Calculated properties

YFe$_2$P$_2$ (I4/mmm) by r2SCAN meta-GGA -> nearest-neighbour Fe–P distance 2.21 Å, nearest-neighbour Y–P distance 2.99 Å
Y2CuB2 (Cmmm) by r2SCAN meta-GGA -> reflectance at 450 nm 41 %, reflectance at 550 nm 35 %, reflectance at 633 nm 35 %, reflectance at 650 nm 36 %
Fe$_5$Ge$_3$O$_{12}$ (Fdd2) by r2SCAN+U shifted to the HSE06 gap -> static refractive index n(0) 2.05, electronic dielectric constant 4.20, refractive index at 589 nm 2.00, optical anisotropy Δn in the long-wavelength limit 0.016, birefringence at 589 nm 0.028, absorption threshold for vertical transitions at α = 1 μm⁻¹ 1.67 eV
Ca$_4$Al$_5$Ge$_6$ (Cmc2$_1$) by r2SCAN meta-GGA -> density of states at the Fermi energy 0.20 per eV per atom